Crystal, Case, Method, Result
gaseous OsO2, -, PBE0-D3(BJ), "R(Os-O), central atom-ligand 1.676 Å; IAO charge on the central Os 1.17 e; atoms-in-molecules (AIM) charge of the central Os atom 1.52 e"
gaseous OsOCl4⁺, "doublet, cation of: tetrachlorooxoosmium", ωB97X-D3(BJ), Os–O distance 1.631 Å; center–ligand internuclear distance R(Os–Cl) 2.211 Å; θ_min(Cl–Os–Cl) 85 deg; largest ∠Cl–Os–Cl 147 deg; Cl–Os–O angle 107 deg
gaseous OsOF⁻, "singlet, anion of: fluorooxoosmium", ωB97X-D3(BJ), Os–O distance 1.667 Å; Os–F distance 1.883 Å; F–Os–O angle 180 deg
gaseous OsOF2⁺, "doublet, cation of: difluorooxoosmium", ωB97X-D3(BJ), Os–O distance 1.609 Å; center–ligand internuclear distance R(Os–F) 1.786 Å; ∠F–Os–F 118 deg; F–Os–O angle 121 deg